First-principles data

## FeCoNi in Imm2, (010) surface, 7.0 Å film
EAM (force field) results
surface energy: 1.8 J/m²

## Ta<sub>2</sub>O<sub>5</sub> in Cmmm
r²SCAN results
formation energy: -3.1 eV per atom
measured: Ta2O5 (phase not stated): formation enthalpy = -3.011 eV/atom (298 K)

## AgAlSeTe in I2<sub>1</sub>2<sub>1</sub>2<sub>1</sub>, neutral Al<sub>Te</sub> defect, supercell size: 32 atoms, reference: pure elements
PBE+D3 results
remark: doubtful: it includes the strain energy of another functional's geometry
formation energy: 2.8 eV

## PtAl, (110) surface slab, thickness ≈ 13 Å, Mn substituted for the outermost Al
DFT-LDA results
density of states within about 0.2 eV of the Fermi level: 0.509 states/eV per atom
spin polarisation near the Fermi level: -2.40 %
largest spin moment on one atom: 3.855 μB

## Zn3SSeTe in P3m1, #156, (11-20) facet, film thickness 6.0 Å
GGA-PBEsol results
ionization potential: 5.6 eV

## Ni2Cu3 in C2/m, (100) surface, 3.6 Å film
r2SCAN+rVV10 results
work function: 4.7 eV

## ordered AlP<sub>0.5</sub>As<sub>0.5</sub> in P-4m2, Se<sub>As</sub> defect, 1-in-8 replacement
DFT-LDA results
substitution energy: 0.2 eV

## Ga<sub>3</sub>Al<sub>3</sub>P<sub>5</sub>As in P1, neutral Vac<sub>Al</sub> defect (next to 1 As and 3 P), supercell size: 24 atoms, reference: pure elements
MACE-MPA-0 (machine-learned potential) results
formation energy: 3.6 eV